First-principles data

Th2Ni17 (space group P6_3/mmc), neutral Ni-site vacancy (V_Ni) (14-fold site), supercell of 38 atoms, under thorium-rich conditions by MACE-MPA-0 (machine-learned potential) -> defect formation energy 0.78 eV
(11-20) K4HgP2 surface (space group R-3m), 8.4 Å thick film by GGA-PBEsol -> VBM depth below vacuum 2.81 eV
β-HfNI by HSE03 -> computed Eg^dir 2.821 eV
(010) TiAl surface (space group C2/m), 10.2 Å thick film by GGA-PBE -> work function φ 3.09 eV